DFT results

[r2SCAN+SOC] Ba2IrO4 [I4/mmm], Cd substituting for Ir, 1 in 5: substitutional energy = -1.14 eV
[rev-vdW-DF2] barium rhodium germanide (BaRh₃Ge₂) [#191], As_{Ge}, sublattice concentration 1/12 (remark: doubtful: it includes the strain energy of another functional's geometry): substitutional energy = -0.06 eV
[TM] Nb3In [Pm-3n], Mo substituting for Nb, 1 in 24 (remark: doubtful: it includes the strain energy of another functional's geometry): substitutional energy = 0.20 eV
[r2SCAN+D3(BJ)-ATM] Zn3Al2Si3N8 [Pm], O substituting for N (site 6 of 8), 1 in 16: substitutional energy = -0.79 eV
[HSE06] NbMo₂Se₂Te₄ [#156], Sb_{Te} (site 3 of 4), sublattice concentration 1/16 (remark: doubtful: it includes the strain energy of another functional's geometry): substitutional energy = 1.30 eV
[r2SCAN] C15 LaRh₂ [#227], Au_{Rh}, sublattice concentration 1/16: substitutional energy = -0.11 eV
[rVV10] lanthanum hafnium oxide (La₂HfO₅) [#63], Zr_{La}, sublattice concentration 1/8 (remark: doubtful: it includes the strain energy of another functional's geometry): substitutional energy = 1.66 eV
[AM05] Sc5As4Se [C2/m], Sb substituting for As (site 2 of 2), 1 in 12 (remark: doubtful: it includes the strain energy of another functional's geometry): substitutional energy = 1.27 eV
[r2SCAN] scandium gallium aluminum nitride (ScGa₂AlN₄) [#38], P_{N} (next to 1 Al, 2 Ga and 1 Sc), sublattice concentration 1/16: substitutional energy = 2.53 eV
[SOGGA] CuAlTe2 [I-42d], Ge substituting for Cu, 1 in 8: substitutional energy = 2.32 eV
[optB88-vdW] PtSi₃As₂ [#1], Pd_{Pt} (site 2 of 2), sublattice concentration 1/6 (remark: doubtful: it includes the strain energy of another functional's geometry): substitutional energy = 0.86 eV
[HSE06] monoclinic Cu₂SiS₃, Sn_{Si}, sublattice concentration 1/6 (remark: doubtful: it includes the strain energy of another functional's geometry): substitutional energy = 1.00 eV
[AM05] Mg₃Pb₄S₃Se₄ [#8], Sb_{Se} (site 4 of 4), sublattice concentration 1/12 (remark: doubtful: it includes the strain energy of another functional's geometry): substitutional energy = 2.25 eV
[LDA] chalcopyrite-type ZnSnSb₂, Na_{Zn}, sublattice concentration 1/8 (remark: doubtful: it includes the strain energy of another functional's geometry): substitutional energy = 0.71 eV
[LDA] Ge₁₃SiC₂ [#1], As_{Ge} (site 2 of 13), sublattice concentration 1/26 (remark: doubtful: it includes the strain energy of another functional's geometry): substitutional energy = 0.35 eV
[r2SCAN+rVV10] scheelite-type CaMoO₄, Fe_{Ca}, sublattice concentration 1/4: substitutional energy = 5.93 eV
[PBEsol] Cd₃Zn₅S₅Se₃ [#8], Br_{Se} (next to 2 Cd and 2 Zn), sublattice concentration 1/6: substitutional energy = 1.06 eV
[r2SCAN] gallium aluminum antimonide (GaAlSb₂) [#21], Si_{Sb}, sublattice concentration 1/16: substitutional energy = 0.56 eV
[mBEEF] Sc-Fe-Al compound ScFe₂Al₄ [#139], Tl_{Al}, sublattice concentration 1/16 (remark: doubtful: it includes the strain energy of another functional's geometry): substitutional energy = 1.39 eV
[optPBE-vdW] titanium molybdenum nickel silicide (TiMoNi₄Si₉) [#8], Co_{Ni} (site 4 of 4), sublattice concentration 1/12: substitutional energy = -0.47 eV
[PBEsol] lanthanum tin oxide (La₂Sn₂O₇) [#227], Y_{La}, sublattice concentration 1/8: substitutional energy = -0.15 eV
[PET-OMat-S+D3(BJ) (machine-learned potential)] 1T-TiS2 [P-3m1], Au substituting for Ti, 1 in 9: substitutional energy = 5.21 eV
[r2SCAN+rVV10+SOC] silver copper titanium sulfide (AgCu₂TiS₄) [#121], Se_{S}, sublattice concentration 1/16 (remark: doubtful: it includes the strain energy of another functional's geometry): substitutional energy = 0.43 eV
[MACE-MPA-0 (machine-learned potential)] RbZn₂BO₃Br₂ [#155], Cl_{Br}, sublattice concentration 1/8: substitutional energy = -0.39 eV
[LDA] InAl₃N₂P₂ [#156], Ga_{Al} (site 2 of 3), sublattice concentration 1/12 (remark: doubtful: it includes the strain energy of another functional's geometry): substitutional energy = 1.10 eV
[BEEF-vdW] Ga₄NP₃ [#25], Se_{P} (site 2 of 2), sublattice concentration 1/12 (remark: doubtful: it includes the strain energy of another functional's geometry): substitutional energy = 0.18 eV
[PBEsol] delafossite AgAlO₂ [#166], Zn_{Ag}, sublattice concentration 1/7: substitutional energy = -0.01 eV
[PBEsol] ScNi9Ge2 [P4/mmm], Si substituting for Ge, 1 in 8: substitutional energy = -0.71 eV
[vdW-DF-C09] BaVO₃Cl [#62], N_{O} (2-fold site), sublattice concentration 1/24 (remark: doubtful: it includes the strain energy of another functional's geometry): substitutional energy = 4.76 eV
[HSE06] ZB InAs, B_{In}, sublattice concentration 1/16: substitutional energy = 1.97 eV
[PET-OMat-S (machine-learned potential)] Heusler Co₂MnGa, Bi_{Co}, sublattice concentration 1/16: substitutional energy = 3.72 eV
[rVV10] Zr4PtCu [P4/mmm], Au substituting for Pt, 1 in 4 (remark: doubtful: it includes the strain energy of another functional's geometry): substitutional energy = 0.96 eV